First-principles data

Sr2AuAl7 (P4mm), Ni substituting for Al (site 1 of 5), 1 in 28
functional: r2SCAN
DOS near EF (about ±0.4 eV): 0.304 states/eV per atom

AgNi2Pd2Sn (#44)
functional: GAM
DOS near EF (about ±0.4 eV): 1.073 states/eV per atom

Si11C3 (#8)
functional: r2SCAN+SOC
DOS near EF (about ±0.4 eV): 0.116 states/eV per atom

Pd4AuZn5 (#123), neutral Zn vacancy (V_Zn) (site 2 of 3), 40-atom simulation cell
functional: r2SCAN+rVV10
DOS near EF (about ±0.4 eV): 0.247 states/eV per atom

NbWRuCo5 (#25), neutral W antisite on the Nb site (W_Nb), 32-atom simulation cell
functional: HSE12s
DOS near EF (about ±0.4 eV): 0.334 states/eV per atom

Zr2NbPt9 (#123), neutral interstitial C atom (C_i), 24-atom simulation cell
functional: v2-sregTM
remark: doubtful: the average over energy may be far from the value at the Fermi level itself, and can even change the other way
DOS near EF (about ±0.4 eV): 0.453 states/eV per atom

MgY3Zn4 (R-3m), neutral Zn vacancy (8-fold site), 32-atom cell
functional: BEEF-vdW
DOS near EF (about ±0.4 eV): 0.716 states/eV per atom

NbB2 (niobium diboride) (#164), Cl-on-B substitution (Cl_B), 1 in every 36 substituted
functional: r2SCAN
DOS near EF (about ±0.4 eV): 0.325 states/eV per atom